First-principles data

With detailed balance with unit sticking on r2SCAN+rVV10//rev-vdW-DF2, we obtain for CO2 adsorbed on Ir(100) (remark: the same calculation in rev-vdW-DF2 missed its lab check on binding energies) a lg(k_des/s⁻¹) at T = 200 °C of 10.5, a lg(k_des/s⁻¹) at T = 300 °C of 11.6 and a lg(k_des/s⁻¹) at T = 400 °C of 12.3.
Calculations on an O atom (bonded to 2 In and 2 Zn; 3.66 Å from the defect) at an O vacancy with one H 3.0 Å away (charge -1; as H on metal; the missing O was bonded to 2 In and 1 Zn; the metals nearest to the vacant site are In at 1.4 Å, In at 2.4 Å, Zn at 2.6 Å, Ga at 3.1 Å and In at 3.7 Å) in underdense amorphous InGaZnO₄ of density 4.75 g/cm³ with HSE06 on r2SCAN geometries (remark: such values missed their lab check; a learned potential made the glass; metals trap two of the electrons, and in HSE06 such forms are almost never as stable as charge +1) yield a C_Q(¹⁷O) of 2.51 MHz.
With RPBE, we obtain for Re diffusion along the coincident-site Ru(0001)/TiN(111) heterointerface (Ti-terminated TiN) (16:13 coincidence cell, rotation angle 13.9°, TiN strained by 0.3% and 0.3%) (remark: the same calculation in r2SCAN missed its lab check; an idealized interface) an Ea along [2-1-10], with any defect formation energy included of 4.28 eV, an Ea along [01-10], with any defect formation energy included of 4.28 eV, an activation energy in the easiest direction minus the bulk value of -0.66 eV and a difference between grain-boundary and bulk activation energies plus segregation energy (lowest-barrier direction) of -0.71 eV.
Calculations on a Ga atom (neighbours O at 1.81, 1.86, 1.92 and 1.97 Å; nearest metal Ga at 2.85 Å; 3.72 Å from the defect) at an O vacancy (charge +2; the missing O was bonded to 2 In and 1 Ga; nearest metals Ga at 2.0 Å, In at 2.3 Å, In at 2.5 Å, Ga at 2.7 Å and In at 3.0 Å) in non-crystalline In-Ga oxide of metal composition In:Ga = 2:1 with LAK on r2SCAN geometries (remark: such values missed their lab check; a learned potential made the glass) yield a gallium-71 quadrupolar coupling C_Q of -25.9 MHz and an electric-field-gradient (EFG) asymmetry η of 0.79.